DFT results

| Crystal | Symmetry | Method | Mean Ti-site bond distance (CN = 6) [angstrom] |
|---|---|---|---|
| TiSnSe₄ | P2/m | PBE+D3(BJ) | 2.573 |
| H₂CdTiO₄ | Pm | GGA-PBEsol | 1.996 |